Simulation summary

With r2SCAN+rVV10, we obtain for an M-phase (P21/c) HfO$_{2}$ (110) film with 8 layers of metal ions and vacuum on both sides (with 2 adsorbed H$_{2}$O per face in a 38 Å² surface unit cell) (remark: not checked against measurements) a surface stress along the 5.25 Å cell edge (tensile positive) of -0.42 N/m, a surface stress τ transverse to the 5.25 Å unit-cell edge (τ > 0 tensile) of 0.83 N/m and a shear surface stress along the 5.25 Å cell edge (absolute value) of 0.01 N/m. Calculations on an unsupported 8-cation-layer (011) slab cleaved from ferroelectric o-Hf$_{0.5}$Zr$_{0.5}$O$_{2}$ (Pca21) (polar direction c, Hf/Zr/Hf/Zr plane sequence, 1×2 slab cell, O²⁻ addition (positive face) and removal (negative face), 1 of each per 75 Å² cell) with r2SCAN+rVV10 (remark: not checked against measurements) yield a surface stress along the 5.25 Å cell edge (tensile positive) of -0.57 N/m, a surface stress τ transverse to the 5.25 Å unit-cell edge (τ > 0 tensile) of 5.20 N/m and a shear surface stress along the 5.25 Å cell edge (absolute value) of 0.21 N/m.